| Formula | Space group | System | Method | Remark | Result |
|---|---|---|---|---|---|
| HfNbC2 | R-3m | +1% biaxial strain in the (11-20) plane | hybrid DFT (HSE06) | - | average band velocity magnitude at E$_F$ 7.384 10⁵ m/s |
| Pb$_4$Br$_4$I$_3$Cl | Cm | - | rVV10 | - | harmonic average of the effective mass of holes over crystal directions 1.104 m0; ω$_{max}$(Γ) of the simulation cell 148.0 cm⁻¹ |
| ScMo5 | Cmmm | - | PET-OMAD-S (machine-learned potential) | - | lowest q = 0 optical phonon frequency ν$_{opt}$ (minus sign if imaginary) 179.7 cm⁻¹ |
| MgCd2HgSeTe3 | Cm | - | hybrid DFT (HSE06) | - | calculated direct band gap 1.222 eV |
| Zn$_4$Pb$_2$S$_5$Se | R3m | using the Hg$_2$Zn$_4$S$_5$Se cell parameters | DFT (PBEsol) | without LO-TO splitting | highest optical phonon frequency at Γ 381 cm⁻¹ |
| V3SnC2 | P63/mmc | - | DFT (r2SCAN) | - | heat of formation -0.47 eV per atom |
| Mo$_3$MnS$_8$ | R$\bar{3}$m | - | r2SCAN+rVV10 | - | net magnetic moment μ 0.15 Bohr magnetons per atom |
| WHf | P2$_1$/m | using the TiW cell parameters | DFT (PBEsol) | - | electronic DOS in a window of about ±0.2 eV centered on the Fermi energy 0.906 states/eV per atom; average band velocity magnitude at E$_F$ 4.574 10⁵ m/s; orientationally averaged unscreened plasma frequency 6.858 eV; product of resistivity and electron mean free path, averaged over directions 6.382 10⁻¹⁶ Ω m² |
| Y₂MoNbSi₂ | P4̄m2 | - | DFT (PBEsol) | without LO-TO splitting | highest optical phonon frequency at Γ 338 cm⁻¹ |
| PbGe$_3$ | R$\bar{3}$m | - | DFT-LDA | - | bulk modulus K 56 GPa |
| AlGaTeS | P3m1 | biaxial ε$_∥$ = -1.6%, (0001) plane | PET-OMAD-S+D3(BJ) (machine-learned potential) | - | energy relative to the unstrained structure 3.954 meV/atom; mean in-plane stress σ$_∥$ (positive = tensile) -1.732 GPa |
| CoWZrSi$_2$ | I$\bar{4}$m2 | - | SevenNet-l3i5 (machine-learned potential) | - | lowest q = 0 optical phonon frequency ν$_{opt}$ (minus sign if imaginary) 66.43 cm⁻¹ |
| Bi$_2$Se$_2$IBr | Pm | uniaxially strained by +2.4% along [001] | DD-r2SCANH | - | calculated direct band gap 2.498 eV |
| RbTe | Pbam | - | SCAN+rVV10 | - | heat of formation -0.99 eV per atom |
| GaInSTe$_2$ | Cc | biaxial ε$_∥$ = -0.5%, (001) plane | DFT (PBEsol) | without LO-TO splitting | highest optical phonon frequency at Γ 359 cm⁻¹ |
| WV$_2$ | I4/mmm | using the Ta$_2$W cell parameters | DFT (PBEsol) | - | electronic DOS in a window of about ±0.2 eV centered on the Fermi energy 1.478 states/eV per atom; average band velocity magnitude at E$_F$ 3.057 10⁵ m/s |